{"formula": "LiSbSe2", "sg": "No. 227", "xc": "r2SCAN", "formation energy [eV per atom]": -0.70}
{"formula": "LiCo2O4", "sg": "No. 10", "xc": "r2SCAN+U", "formation energy [eV per atom]": -1.36}
{"formula": "NaLi2Ni2N2", "sg": "No. 65", "xc": "r2SCAN+rVV10", "formation energy [eV per atom]": -0.30}
{"formula": "TlIn(BO3)2", "sg": "No. 148", "xc": "r2SCAN", "formation energy [eV per atom]": -2.00}
{"formula": "BC2N", "sg": "Pmm2", "xc": "r2SCAN", "formation energy [eV per atom]": -0.15}
{"formula": "Ca3Ni4In4", "sg": "No. 217", "xc": "r2SCAN", "formation energy [eV per atom]": -0.36}
{"formula": "Mo4TcSiB2", "sg": "No. 140", "xc": "r2SCAN", "formation energy [eV per atom]": -0.40}
{"formula": "Y4CuS3", "sg": "No. 139", "xc": "r2SCAN", "formation energy [eV per atom]": -1.75}
{"formula": "NaScF3", "sg": "Cmcm", "xc": "r2SCAN+rVV10", "formation energy [eV per atom]": -3.38}
{"formula": "Na4LiAlS4", "sg": "No. 23", "xc": "HSE06", "formation energy [eV per atom]": -1.32}
{"formula": "KTa2S4", "sg": "No. 25", "xc": "r2SCAN", "formation energy [eV per atom]": -1.40}
{"formula": "KInO2", "sg": "No. 122", "xc": "r2SCAN", "formation energy [eV per atom]": -1.71}